Calculated properties

Crystal; Space group; Functional; Net magnetic moment [μB/atom]
MnFe2NiB2; Fmm2; r2SCAN; 1.3
Ag2SnSbSe4; R-3m; r2SCAN; 0.0
FeCo3H; I4mm; r2SCAN; 1.6
CsPbBr3; C2/c; HSEsol; 0.0
Zr2TaC3; P-3m1; PBE; 0.0
Ti3Ir3Bi2Sb; P3m1; r2SCAN+D4; 0.0
beta-HfNBr; -; r2SCAN+rVV10; 0.0
LuNiAl4; Cmcm; PBE; 0.0
VMnB2; C2/c; r2SCAN; 0.5
LiCuThSe3; Cmcm; HSE06; 0.0
MnFeCrTcO6; R3; r2SCAN+U; 0.0
MgTa2S4; Pnnm; r2SCAN; 0.0